Computed values

Within rev-vdW-DF2, (CH3)2NNH2 adsorbed on Rh(111) precovered with 2.5 Me-amd per nm² (1.57 nm² cell, Me-amd: N,N'-dimethylacetamidinate) (remark: this method missed its lab check on clean surfaces) is found to have an adsorption energy E$_{ads}$ (negative = bound) of -1.01 eV. Within r²SCAN, defect complex of an oxygen vacancy and an added hydrogen atom near the a-La$_2$O$_3$/a-SiO$_2$ heterointerface (distance from interface 1 into the amorphous SiO$_2$: 1.6 Å) (remark: one site in one model; not checked against measurements) is found to have a H binding energy at fixed charge state q = 0 (free-atom reference, positive = bound) of 1.33 eV and a binding energy E$_b$ referenced to an isolated H atom, positive for a bound state, for the Fermi level at the conduction band minimum of amorphous La$_2$O$_3$ of 2.87 eV. Within r²SCAN, an O atom (neighbours Ga at 1.84 Å (which has 4 O), Zn at 1.93 Å (4 O), Zn at 2.03 Å (5 O), Zn at 2.04 Å (4 O); 3.05 Å from the defect) at interstitial H (charge -1; as H on metal; nearest metals Zn at 1.7 Å, Zn at 1.8 Å, Zn at 2.9 Å, Zn at 3.0 Å and Ga at 3.1 Å) in amorphous gallium-zinc oxide (1:5 Ga:Zn) (remark: not checked against measurements; a learned potential made the glass; usually not the lowest form at this charge; without the cell's charged background, about 0.2 eV higher per unit of positive charge; with the core hole its sign may differ) is found to have an O 1s XPS binding energy shift (initial-state approximation) referenced to the mean of all O sites in the defect-free film of -0.03 eV and an initial-state O 1s core-level binding energy shift relative to the same atom in the defect-free structure of 0.43 eV. Within HSE06-D3(BJ)//r2SCAN+rVV10, the reaction Sn(HCOO)3* + F* → Sn vacancy + SnF(HCOO)3(g) at a top Sn atom (originally bonded to 6 F) on SnF4(001) (1.65 nm² cell) (remark: not checked against measurements) is found to have a desorption energy of the etching product of 3.32 eV. Within r²SCAN, pentamolybdenum trisilicide (Mo$_5$Si$_3$) (space group No. 140) (W$_5$Si$_3$-type phase, under pure shear stress on (110) along [001]) (remark: not checked against measurements) is found to have an engineering shear strain at peak shear stress of 26.3 %. Within PBEsol on r2SCAN+rVV10 geometries, a hexagonal wurtzite Ga$_{0.67}$Sc$_{0.33}$N(0001) slab between the Al-terminated (001) surfaces of two IrAl electrodes shorted together (single-domain ordered alloy film of 8 cation planes, less abundant cation in zigzag chains, atomically sharp contacts to CsCl-type IrAl strained to the film) (remark: the same calculation in HSE06 missed its lab check) is found to have an electron barrier Φ$_e$ at the interface with negative bound polarization charge of 0.45 eV, an E$_C$ − E$_F$ at the interface that the polarisation points towards of 1.59 eV, a hole SBH at the interface on the tail side of the polarization vector of 2.60 eV and a p-type Schottky barrier with polarisation pointing towards the interface of 1.47 eV. Within B2GP-PLYP-D3(BJ)//ωB97X-D3(BJ), gaseous ScCp2(SH) (name: bis(cyclopentadienyl)(sulfanyl)scandium) (remark: not checked against measurements) is found to have an IE_v of 8.44 eV, an adiabatic ionization potential of 7.79 eV, an EA_vert of 0.20 eV, an EA_adiab of 0.44 eV and a negative-ion vertical detachment energy of 0.45 eV. Within r2SCAN+rVV10, the reaction CBr4(g) → CBr3* + Br* (dissociative adsorption; CBr3 goes to the Sb atom and Br to the Ga atom) at two bonded surface atoms (bare Ga and bare Sb) on clean GaSb(110) (1.58 nm² cell) is found to have a ΔZPE_ads before reaction of 0.00 eV and a change in the product's energy relative to the separated reactants on including ZPE of 0.00 eV.